Simulation summary

Task: estimate the hybrid DFT (HSE06) result for the (010) surface of BaZn2Al5 in Immm (11.0 Å film).
Answer: work function 4.02 eV

Q: What does TASK give for a (010) slab of ZrRuIn (t_film ≈ 12 Å, surface ∥ parent {001}_tet)?
A: The work function is 3.57 eV.

Q: What does DFT (r2SCAN) give for the (100) surface of BaAg3Sn in I4mm (5.0 Å film)?
A: The work function is 3.26 eV.

Task: estimate the DFT (LDA) result for the (001) surface of ZrCoGe in Pnma (14.3 Å film).
Answer: work function 3.70 eV

Task: estimate the DFT (r2SCAN) result for the silver(II,III) oxide(010) surface in P2_1/c (4.6 Å thick film).
Answer: work function 6.47 eV

Task: estimate the r2SCAN+rVV10 result for the CaPtAs(11-20) surface in P-6m2 (10.5 Å thick film).
Answer: work function 4.15 eV

Task: estimate the r2SCAN+D3(BJ) result for the V3Cu(010) surface in Cmmm (9.7 Å thick film).
Answer: work function 4.51 eV

Q: What does DFT (r2SCAN) give for the Cu2InSn(100) surface in Pmmn (4.1 Å thick film)?
A: The work function is 4.45 eV.

Q: What does hybrid DFT (HSE06) give for the PtNi3Al6(11-20) surface in P3m1 (6.1 Å thick film)?
A: The work function is 4.73 eV.

Task: estimate the hybrid DFT (HSE06) result for the ScAgGa(10-10) surface in P-62m (6.4 Å thick film).
Answer: work function 3.94 eV

Task: estimate the hybrid DFT (HSE06) result for the Pd7CuAs2(100) surface in I4/mmm (4.0 Å thick film) (remark: doubtful).
Answer: work function 4.64 eV

Q: What does DFT (r2SCAN) give for a neutral vacancy on the Ag sublattice (V_Ag) in a sheet of AgCoCl3 (periodic cell with 20 atoms) (remark: not the ground state)?
A: The work function is 6.72 eV.

Q: What does DFT (r2SCAN) give for the (10-11) surface of ScCr6Ge6 in P6/mmm (11.5 Å film) (remark: doubtful: the cells may be in different spin or electronic states, so their differences needn't come from the stated change)?
A: The work function is 4.63 eV.

Task: estimate the DFT (r2SCAN) result for a Fe-on-Nb substitution (Fe_Nb) in a sheet of niobium ditelluride (1 out of 12) (remark: doubtful: the cells may be in different spin or electronic states, so their differences needn't come from the stated change).
Answer: work function 5.01 eV

Q: What does hybrid DFT (HSE06) give for the Pt2Te(0001) surface in P6_3/mmc (4.3 Å thick film) (remark: doubtful)?
A: The work function is 4.78 eV.

Task: estimate the DFT (r2SCAN) result for a Se-on-I substitution (Se_I) in a sheet of La2GeI2 (1 out of 14) (remark: doubtful).
Answer: work function 4.99 eV

Task: estimate the DFT (PBEsol) result for the ZrCoNiSn(110) surface in F-43m (8.8 Å thick film).
Answer: work function 4.00 eV

Task: estimate the DFT (PBEsol) result for the YIrBi(10-10) surface in P-62m (19.7 Å thick film).
Answer: work function 3.33 eV

Task: estimate the DFT (r2SCAN) result for the FePd3Cu(001) surface in Cmcm (7.7 Å thick film).
Answer: work function 4.70 eV

Q: What does hybrid DFT (HSE06) give for the Nb5S2(110) surface in I4/mmm (7.1 Å thick film)?
A: The work function is 3.99 eV.

Task: estimate the DFT (PBEsol) result for the La2Ni2Ga(100) surface in Cmmm (7.9 Å thick film).
Answer: work function 3.04 eV

Q: What does hybrid DFT (HSE06) give for the Hf2TiNi(110) surface in P4/mmm (11.0 Å thick film)?
A: The work function is 3.76 eV.

Q: What does DFT (r2SCAN) give for the RhCo3(0001) surface in P6_3/mmc (6.1 Å thick film)?
A: The work function is 4.92 eV.

Task: estimate the hybrid DFT (HSE06) result for a (001) slab of Ni4Al (~7 Å thick, outermost Al replaced by Ga) (remark: doubtful: the cells may be in different spin or electronic states, so their differences needn't come from the stated change).
Answer: work function 4.46 eV